At the PBEsol level, VNb3O8 (Pmmm, orthorhombic) (-1.6% [100] uniaxial strain) shows a net spin moment of 0.17 μ_B/atom.

According to r2SCAN, Au3Pd4V (Fmmm, orthorhombic) has a net spin moment of 0.00 μ_B/atom.

At the LDA level, NiIrFeV (Pmmm, orthorhombic) ((001) in-plane biaxial strain of +0.5%) (remark: doubtful) shows a net spin moment of 0.39 μ_B/atom.

At the MS1 level, Fe5Si (P4/mmm, tetragonal) shows a net spin moment of 1.93 μ_B/atom.